Formula & Space group & Case & Method & Remark & Result \\
\hline
N1 O1 Sc2 & R$\bar{3}$m & - & BEEF-vdW & - & atomic volume 11.4 Å3/atom \\
WF5 & C2/c & -1.2% biaxial strain in the (001) plane & rVV10 & - & lowest zone-center optical phonon frequency (negative if imaginary) 63.85 1/cm \\
Hf1 Nb5 & Cmmm & - & r²SCAN & - & N(E) within ~0.2 eV of E$_F$ 1.489 states/eV per atom; G$_{VRH}$ 29.72 GPa; polycrystalline Young's modulus (Hill) 83.88 GPa; Hill-averaged Poisson ratio 0.411; isotropic aggregate V$_P$ 4.542 km/s; polycrystalline transverse sound velocity 1.764 km/s \\
As2 Ga5 N3 & R3m & -1% biaxial strain in the (10-10) plane & r²SCAN & - & computed E$_{gap}$ 0.00 eV \\
Mg2Zn4Se3S2Te & P1 & - & DFT-LDA & - & formation enthalpy -0.87 eV/atom \\
Nb2C & P-3m1 & -2.4% uniaxial strain along [0001] & GGA-PBEsol & - & N(E) within ~0.2 eV of E$_F$ 0.545 states/eV per atom; ⟨v$_F$⟩ 3.160 10⁵ m/s; energy relative to the unstrained structure 9.752 meV atom⁻¹; uniaxial stress (tension positive) -9.049 GPa \\
Hf1 Na2 O6 S1 & R$\bar{3}$ & - & MS1 & - & average electron effective mass 0.52 m_0 \\
Cu2 Mn1 S3 Si1 Te1 & Cm & - & r²SCAN+rVV10 & not the ground state & total magnetic moment per atom 0.62 Bohr magnetons per atom \\
Br2 Ca1 Sr1 & R$\bar{3}$m & -3% uniaxial strain along [1-100] & HSE & without LO-TO splitting & highest Γ-point phonon frequency 157 1/cm \\
Nb2InC & R3m & - & r²SCAN & - & lowest zone-center optical phonon frequency (negative if imaginary) 86.20 1/cm \\
RbPtO6Cl & P312 & - & GGA-PBEsol & - & atomic volume 14.5 Å3/atom \\
Hf3 Pt1 Zn2 & P$\bar{3}$m1 & - & GGA-PBEsol & - & formation enthalpy -0.42 eV/atom \\
SrCaPt2Ga & Imm2 & -1% biaxial strain in the (010) plane & SevenNet-0 (machine-learned potential) & - & lowest zone-center optical phonon frequency (negative if imaginary) 56.97 1/cm \\
RuCu2 & Immm & on the lattice of AgCu2 & MS1 & - & N(E) within ~0.2 eV of E$_F$ 1.105 states/eV per atom; ⟨v$_F$⟩ 2.869 10⁵ m/s \\
LaRh2Si2P & I4/mmm & - & GGA-PBEsol & - & formation enthalpy -0.89 eV/atom \\
LiLu2AuO2Te2 & P-4m2 & - & GGA-PBEsol & - & lowest zone-center optical phonon frequency (negative if imaginary) 34.47 1/cm \\